Simulation summary

Compound; Symmetry; Functional; Remark; Total magnetic moment per atom [μB/atom]
Tl3CdTb2; Cmmm; PBEsol; 4f moments left out; 0.00
HfSb; P2_13; r2SCAN; -; 0.00
D019 Rh3Mo; P6_3/mmc; r2SCAN; -; 0.00
NaB2F7; P1; r2SCAN+rVV10; -; 0.00
ScF3; P-3c1; r2SCAN; -; 0.00
HeHg2SbF6; P-1; r2SCAN+rVV10; -; 0.00
Ba2OI2; Ibam; r2SCAN; -; 0.00
Zn2BaLi6; P-3m1; PBEsol; -; 0.00
PdSrP; P2_13; r2SCAN; -; 0.00
Si6B2As4O21; P3; r2SCAN; -; 0.00
AlRe2Si; P4mm; r2SCAN; -; 0.00
InPbBr3; R-3; BEEF-vdW; -; 0.00
K2SeBr6; Fm-3m; r2SCAN; -; 0.00
wurtzite-derived Mg2SbN3; Cmc21; HSE06; -; 0.00
TlSr2SbO6; R-3; r2SCAN; -; 0.00
SrPt3As; P4mm; PBE; -; 0.00